First-principles data

When intermetallic La4Ag3Au in Pm, no. 6 is calculated with r²SCAN, the ε1 at 633 nm is -8.4 and the imaginary part of the dielectric constant at a wavelength of 633 nm is 13.
When the barium indium germanide Ba2In3Ge in Pmm2, no. 25 is calculated with r²SCAN, the ε1 at 633 nm is 0.69 and the imaginary part of the dielectric constant at a wavelength of 633 nm is 18.
When YHfRh in Imma is calculated with r²SCAN, the ε1 at 633 nm is 1.0 and the imaginary part of the dielectric constant at a wavelength of 633 nm is 22.
When Sc6BiP2Te3 in C2/m, no. 12 is calculated with r²SCAN, the ε1 at 633 nm is 6.4 and the imaginary part of the dielectric constant at a wavelength of 633 nm is 9.2.
We ran r²SCAN on the zirconium tantalum nitride ZrTaN in P4/nmm, no. 129 and found that its ε1 at 633 nm is -5.8 and its imaginary part of the dielectric constant at a wavelength of 633 nm is 18.
When intermetallic YRuIn2 in Cmcm, no. 63 is calculated with r²SCAN, the ε1 at 633 nm is 7.0 and the imaginary part of the dielectric constant at a wavelength of 633 nm is 19.
When the barium platinum gold antimonide Ba2Pt3AuSb4 in P-4m2, no. 115 is calculated with r²SCAN+rVV10, the ε1 at 633 nm is -1.6 and the imaginary part of the dielectric constant at a wavelength of 633 nm is 12.
When NiAs-type iron mononitride in P6_3/mmc, no. 194 is calculated with r²SCAN, the ε1 at 633 nm is -5.3 and the imaginary part of the dielectric constant at a wavelength of 633 nm is 22.
When Y2RuRh in P4/mmm is calculated with r²SCAN, the ε1 at 633 nm is -2.6 and the imaginary part of the dielectric constant at a wavelength of 633 nm is 12.
When intermetallic Re6CoPd in P-6m2, no. 187 is calculated with r²SCAN, the ε1 at 633 nm is 9.5 and the imaginary part of the dielectric constant at a wavelength of 633 nm is 30.
When ThNiSiH in P3m1 is calculated with r²SCAN, the ε1 at 633 nm is 7.6 and the imaginary part of the dielectric constant at a wavelength of 633 nm is 12.
When La3Au3Zn8 in Immm is calculated with r²SCAN, the ε1 at 633 nm is -7.2 and the imaginary part of the dielectric constant at a wavelength of 633 nm is 21.